CoFCl (P21/m), spins 90° spiral | LDA+U (remark: doubtful: the run may have ended in a false, metastable or unconverged electronic or spin state) | maximum spin magnetic moment on a single atom 2.487 μ_B | relative energy vs. the run started with all spins parallel 96.44 meV per Co atom
Ba2CoPtN (P4/mmm), on the lattice of Ca2CoPtN | r²SCAN (remark: doubtful) | maximum spin magnetic moment on a single atom 0.130 μ_B
LaFeSnN (P4/nmm), spins alternating (110) planes | HSE | maximum spin magnetic moment on a single atom 2.933 μ_B
K2MnBr4 (I4/mmm), on the lattice of Rb2MnBr4 | TASK | maximum spin magnetic moment on a single atom 4.562 μ_B